Calculated properties

Pt₂Au₁₉Cu₁₄ (P1̄, #2) (middle one of the dopant pairs) was studied in EAM (force field), where its pair interaction energy (negative = attractive) equals -0.068 eV.